DFT results

Within r²SCAN+rVV10, ordered Ge0.25Sn0.75S0.75Se1.25 [P3m1] is found to have a theoretical band gap of 0.31 eV.